PtCo (P63/mmc, hexagonal), NSP calculation by DFT-LDA -> calculated VBM–CBM gap 0.00 eV [experiment: PtCo (P4/mmm): band gap 0 eV (metallic, no gap)]
cubic perovskite CrLaO3 by MS2 (remark: not the ground state) -> calculated VBM–CBM gap 1.23 eV [experiment: CrLaO3 (orthorhombic, Pnma): optical gap 3.4 eV (optical measurement)]
BaB6 (Pm-3m), +1.5% biaxial strain in the (111) plane by GGA-PBE -> calculated VBM–CBM gap 0.00 eV
Zn2Ag2LaNa (Cm, monoclinic), under uniaxial strain of +0.8% in the [010] direction by GGA-PBEsol -> calculated VBM–CBM gap 0.00 eV